a-InGaZnO (In:Ga:Zn = 1:4:1), O atom (neighbours Zn at 1.98 Å (which has 4 O), In at 2.08 Å (5 O), In at 2.14 Å (6 O); 3.71 Å from the defect) at an O vacancy holding one H (charge 0; as H on metal; the missing O was bonded to 3 Ga; nearest metals Ga at 1.8 Å, Ga at 2.0 Å, Ga at 2.3 Å, In at 2.9 Å and Zn at 3.1 Å); HSE06 on r2SCAN geometries (remark: a learned potential made the glass; the structure isn't a minimum in HSE06; this form is never the stable one in HSE06); s-channel spin population in the atom's projector augmented-wave sphere: 0.007 electrons; spin-up minus spin-down p occupancy of the atom's PAW sphere: 0.072 electrons
Zr-doped wurtzite Zn0.67Mg0.33O with Zr on 2.08% of cation sites and charge-compensating vacancies on 2.08% of cation sites, unstressed, disorder represented by a single Zn30Mg16ZrO48 quasirandom cell; HSE06 (remark: the same calculation in r2SCAN+rVV10 missed its lab check); ε∞ (E ⊥ c): 3.32; extraordinary component of the high-frequency dielectric tensor, E ∥ c: 3.38
second intermediate in the aqueous cleavage of the Ge-O bond of Ge(OH)3-OH by HF, 3 further explicit waters, etchant at 1 mol/L, associative path; at this point: adduct; ωB97M-V/SMD//B3LYP-D4; Wiberg bond index (WBI) for the Ge-O bond to the departing group: 0.71; IAO-derived charge of the germanium center: 1.79 e; partial charge on the leaving oxygen from intrinsic atomic orbital analysis: -0.84 e; Wiberg bond index of the newly formed Ge–F bond: 0.51
otherwise H-terminated Ge(001)-(2×1), reaction Cl* + H* → HCl(g) (recombinative desorption) with one atom from each of two neighbouring top atoms that aren't dimerised (GeH-Cl and GeH-H), 2.56 nm² supercell; transition-state theory on HSE06-D3(BJ)//r2SCAN+rVV10 (remark: r2SCAN+rVV10 missed its lab check on barriers; a lower path may exist); decadic logarithm of the kinetic constant for passing over the barrier, k in s⁻¹, at 300 °C: -3.7; decadic logarithm of the kinetic constant for passing over the barrier, k in s⁻¹, at 400 °C: -1.2; decadic logarithm of the kinetic constant for passing over the barrier, k in s⁻¹, at 500 °C: 0.7